Computed values

Hf3NiC in Cmcm / r2SCAN / bulk modulus B0: 167 GPa
RbKAuP in P21/m / LDA (remark: doubtful) / mh* (harmonic average over directions): 1.280 m₀